ilmenite-type ZnTiO3 (space group R-3), carriers: electrons
functional: DFT-HSE06
smallest principal electron effective mass (HSE06): 2.57 mₑ
largest principal electron effective mass (HSE06): 6.13 mₑ
assured electron density-of-states effective mass (HSE06): 9.81 mₑ
HSE06 Fermi surface complexity factor for electrons: 7.9
assured n-type complexity factor calculated with the HSE06 hybrid functional: 7.6
minimum same-k energy spacing from the lowest conduction band to the next near the conduction band minimum in HSE06: 0.09 eV

Ga4NiTb (space group Cmcm)
functional: DFT-r2SCAN
V/N: 16.8 Å3/atom

PtVO4 (space group Cmmm)
functional: r2SCAN+U
G: 113 GPa
tensile modulus: 297 GPa

ErLa9O15 (space group P1)
functional: DFT-HSE06
remark: 4f moments left out
total magnetic moment per atom: 0.00 μ_B/atom

Ag2HgSe3SnTe (space group Cm)
functional: DFT-HSE06
V/N: 29.7 Å3/atom

Ho3N2Se (space group P-3m1)
functional: DFT-r2SCAN
V/N: 16.9 Å3/atom

alpha-Ta2C (space group P-3m1)
functional: HSE06, intrinsic part, bands filled at 300 K
spin Hall conductivity σ_SH from the HSE06 hybrid functional: -1388 ħ/e S/cm
σ_SH (HSE06, spin ∥ spin current): 100 ħ/e S/cm

AgInMg2Se4 (space group Cm)
functional: r2SCAN+rVV10
E_f: -0.95 eV per atom